Calculated properties

r2SCAN predicts that orthorhombic Rh2Ta [Cmcm] (-1.2% equibiaxial strain in (010)) has a lowest optical phonon at the zone centre (negative if imaginary) of 91.80 cm⁻¹.
r2SCAN predicts that Cu6InGa [P-6m2] has a density of states within about 0.2 eV of the Fermi level of 0.298 states/eV per atom.
vdW-DF-cx gives tetragonal RhPdSc2 [P4/mmm] a density of states within about 0.2 eV of the Fermi level of 0.561 states/eV per atom and a mean Fermi velocity of 5.249 10⁵ m/s.
r2SCAN gives MgZn2Se3 [Imm2] a formation energy of -1.04 eV/atom.